Simulation summary

When the (111) surface plane of cubic strontium fluoride (13.5 Å slab) is calculated with HSE06@PBE, the CBM depth below vacuum is 1.14 eV.